CaCdN [P4/nmm]
functional: r2SCAN+rVV10
ΔHf: -0.57 eV/atom

Sr2PdAu [P21/m]
functional: r2SCAN
volumetric mass density: 7.01 g/cc
decomposition energy (negative if stable): -14 meV per atom
cohesive energy per atom: 3.51 eV/atom
total density of states (TDOS) at EF: 0.39 per eV per atom

antimonyl chloride (SbOCl) [P21/c]
functional: r2SCAN
magnetization M: 0.00 Bohr magnetons per atom

KBICl3 [Cm]
functional: r2SCAN+rVV10
V/N: 28.9 Å^3/atom

Hg-doped InP (2×10¹⁶ cm⁻³) under +0.6% strain
functional: VASP (r2SCAN)
remark: the next with an even envelope
ΔE to the next level: 29.1 meV

⅓ As + ⅓ F + ⅓ Sb on Ge(111) at +3% strain
functional: VASP (PBE)
remark: counted from the hydrogen-terminated face
induced surface stress Δσs: 0.470 N/m

bismuth uranate (Bi2UO6) [Immm]
functional: r2SCAN
calculated bandgap energy: 1.27 eV

CuGaSe2, doped with 10^16 cm⁻³ Mg, grown at 950 °C with anion share 1 and copper share 1
functional: our DFT code (r2SCAN)
EA − EV: 0.0408 eV